Relaxed structures from a DFT study of atomic S on the ferromagnetic Ni(111) surface; 2.1 S atoms/nm²

They can include metastable forms, forms that only their symmetry keeps from distorting, and reference structures, such as a clean host or a free molecule. Many lattices were held, and may come from another functional. Learned potentials proposed many of the starting structures, and made any amorphous part.

A slab (54 Ni and 1 S atoms, net moment 31.6 μB), relaxed in rev-vdW-DF2 with the first 18 atoms held:
55
Lattice="7.4071 0 0 -3.7035 6.4147 0 0 0 23.6" pbc="T T F"
Ni 0 1.425 5.5
Ni 2.469 1.425 5.5
Ni 4.938 1.425 5.5
Ni -1.234 3.564 5.5
Ni 1.234 3.564 5.5
Ni 3.703 3.564 5.5
Ni -2.469 5.702 5.5
Ni 0 5.702 5.5
Ni 2.469 5.702 5.5
Ni 1.234 0.713 7.516
Ni 3.704 0.713 7.516
Ni 6.172 0.713 7.516
Ni 0 2.851 7.516
Ni 2.469 2.851 7.516
Ni 4.938 2.851 7.516
Ni -1.234 4.989 7.516
Ni 1.234 4.989 7.516
Ni 3.704 4.989 7.516
Ni 0 0.001 9.533
Ni 2.468 0.001 9.532
Ni 4.939 0.001 9.532
Ni -1.234 2.138 9.533
Ni 1.234 2.138 9.533
Ni 3.703 2.135 9.53
Ni -2.466 4.278 9.531
Ni 0 4.275 9.531
Ni 2.466 4.278 9.531
Ni 3.703 3.564 11.527
Ni 0 5.702 11.547
Ni 0 1.426 11.554
Ni 2.47 1.427 11.552
Ni 4.937 1.427 11.552
Ni -1.236 3.564 11.552
Ni 1.235 3.564 11.552
Ni -2.469 5.701 11.552
Ni 2.469 5.701 11.552
Ni 1.23 0.715 13.57
Ni 3.703 0.714 13.565
Ni 6.177 0.715 13.57
Ni 0 2.847 13.57
Ni 2.468 2.851 13.561
Ni 4.939 2.851 13.561
Ni -1.235 4.989 13.565
Ni 1.235 4.989 13.565
Ni 3.703 4.99 13.561
Ni 3.703 2.144 15.545
Ni 2.473 4.274 15.545
Ni 4.933 4.274 15.545
Ni 1.277 2.163 15.611
Ni 6.13 2.163 15.611
Ni 0 4.3 15.559
Ni -1.215 6.404 15.559
Ni 1.215 6.404 15.559
Ni 3.703 6.366 15.61
S 0 1.425 17.153

A slab (54 Ni and 1 S atoms, net moment 31.9 μB), relaxed in rev-vdW-DF2 with the first 18 atoms held:
55
Lattice="7.4071 0 0 -3.7035 6.4147 0 0 0 23.6" pbc="T T F"
Ni 0 1.425 5.5
Ni 2.469 1.425 5.5
Ni 4.938 1.425 5.5
Ni -1.234 3.564 5.5
Ni 1.234 3.564 5.5
Ni 3.703 3.564 5.5
Ni -2.469 5.702 5.5
Ni 0 5.702 5.5
Ni 2.469 5.702 5.5
Ni 1.234 0.713 7.516
Ni 3.704 0.713 7.516
Ni 6.172 0.713 7.516
Ni 0 2.851 7.516
Ni 2.469 2.851 7.516
Ni 4.938 2.851 7.516
Ni -1.234 4.989 7.516
Ni 1.234 4.989 7.516
Ni 3.704 4.989 7.516
Ni -0.001 0 9.531
Ni 2.469 0.002 9.531
Ni 4.939 0 9.531
Ni -1.235 2.137 9.531
Ni 1.235 2.139 9.533
Ni 3.703 2.139 9.532
Ni 0.001 4.276 9.53
Ni 2.469 4.275 9.533
Ni 4.937 4.275 9.53
Ni 0.001 1.426 11.549
Ni 4.937 1.426 11.549
Ni -1.235 3.566 11.543
Ni -2.467 5.701 11.543
Ni -0.002 5.701 11.543
Ni 2.469 5.701 11.549
Ni 2.469 1.423 11.553
Ni 1.232 3.565 11.553
Ni 3.706 3.565 11.553
Ni 1.234 0.718 13.567
Ni 3.705 0.718 13.567
Ni 6.173 0.713 13.556
Ni 0.004 2.847 13.567
Ni 4.934 2.847 13.567
Ni 2.469 2.851 13.561
Ni -1.234 4.989 13.56
Ni 1.24 4.987 13.567
Ni 3.699 4.987 13.567
Ni 4.941 0.002 15.549
Ni 7.404 0.001 15.548
Ni 6.172 2.134 15.549
Ni -2.453 4.285 15.549
Ni -0.016 4.285 15.549
Ni -1.234 6.396 15.549
Ni 1.193 2.114 15.622
Ni 3.744 2.114 15.623
Ni 2.469 4.324 15.622
S 2.468 2.851 17.17

A slab (54 Ni and 1 S atoms, net moment 30.3 μB), relaxed in rev-vdW-DF2 with the first 18 atoms held:
55
Lattice="7.4071 0 0 -3.7035 6.4147 0 0 0 23.6" pbc="T T F"
Ni 0 1.425 5.5
Ni 2.469 1.425 5.5
Ni 4.938 1.425 5.5
Ni -1.234 3.564 5.5
Ni 1.234 3.564 5.5
Ni 3.703 3.564 5.5
Ni -2.469 5.702 5.5
Ni 0 5.702 5.5
Ni 2.469 5.702 5.5
Ni 1.234 0.713 7.516
Ni 3.704 0.713 7.516
Ni 6.172 0.713 7.516
Ni 0 2.851 7.516
Ni 2.469 2.851 7.516
Ni 4.938 2.851 7.516
Ni -1.234 4.989 7.516
Ni 1.234 4.989 7.516
Ni 3.704 4.989 7.516
Ni 0.001 0.001 9.533
Ni -1.234 2.137 9.534
Ni 1.236 2.137 9.534
Ni 3.704 2.136 9.531
Ni -2.468 4.278 9.53
Ni 0.001 4.276 9.532
Ni 2.469 4.278 9.53
Ni -1.233 6.413 9.532
Ni 1.234 6.414 9.532
Ni 0.001 1.427 11.55
Ni -1.237 3.564 11.547
Ni 1.239 3.564 11.547
Ni 3.705 3.556 11.533
Ni -2.468 5.702 11.549
Ni 2.471 5.702 11.549
Ni 2.471 1.417 11.554
Ni 4.939 1.417 11.554
Ni 0.001 5.701 11.555
Ni 2.48 2.85 13.549
Ni 0.002 2.889 13.55
Ni 4.931 2.85 13.549
Ni 3.706 4.965 13.545
Ni 1.239 0.712 13.577
Ni 3.706 0.705 13.592
Ni 6.172 0.712 13.576
Ni -1.237 4.994 13.572
Ni 1.241 4.994 13.573
S 0.003 0.566 15.488
Ni -2.451 4.256 15.548
Ni 2.456 4.256 15.547
Ni 3.707 2.14 15.555
Ni -1.279 2.255 15.609
Ni 1.285 2.255 15.61
Ni 0.003 4.344 15.575
Ni -1.247 6.412 15.62
Ni 1.255 6.412 15.621
Ni 3.704 5.586 16.963

A slab (54 Ni and 1 S atoms, net moment 30.9 μB), relaxed in rev-vdW-DF2 with the first 18 atoms held:
55
Lattice="7.4071 0 0 -3.7035 6.4147 0 0 0 23.6" pbc="T T F"
Ni 0 1.425 5.5
Ni 2.469 1.425 5.5
Ni 4.938 1.425 5.5
Ni -1.234 3.564 5.5
Ni 1.234 3.564 5.5
Ni 3.703 3.564 5.5
Ni -2.469 5.702 5.5
Ni 0 5.702 5.5
Ni 2.469 5.702 5.5
Ni 1.234 0.713 7.516
Ni 3.704 0.713 7.516
Ni 6.172 0.713 7.516
Ni 0 2.851 7.516
Ni 2.469 2.851 7.516
Ni 4.938 2.851 7.516
Ni -1.234 4.989 7.516
Ni 1.234 4.989 7.516
Ni 3.704 4.989 7.516
Ni -1.23 2.14 9.538
Ni 1.235 2.131 9.518
Ni 3.707 2.137 9.538
Ni -2.472 4.281 9.545
Ni -0.011 4.283 9.5
Ni 2.477 4.281 9.522
Ni -3.7 6.414 9.549
Ni -1.239 6.414 9.541
Ni 1.236 6.412 9.538
Ni -1.226 3.578 11.542
Ni 1.185 3.595 11.461
Ni -0.005 5.686 11.542
Ni -0.002 1.412 11.573
Ni 2.481 1.403 11.563
Ni 4.967 1.411 11.555
Ni 3.721 3.564 11.58
Ni -2.466 5.7 11.601
Ni 2.481 5.71 11.578
S 2.267 2.924 13.2
Ni 3.796 0.606 13.535
Ni 5.07 2.83 13.537
Ni 6.224 0.686 13.614
Ni 0.047 2.836 13.645
Ni 1.284 4.948 13.645
Ni -1.221 4.985 13.629
Ni 1.291 0.725 13.651
Ni 3.73 4.947 13.657
Ni 3.273 2.389 14.995
Ni 7.402 0.005 15.625
Ni 4.895 0.068 15.624
Ni 6.108 2.152 15.625
Ni -0.047 4.313 15.644
Ni 2.474 0.076 15.654
Ni 4.878 4.234 15.657
Ni 1.079 2.16 15.807
Ni 2.379 4.408 15.801
Ni 4.181 1.888 16.942
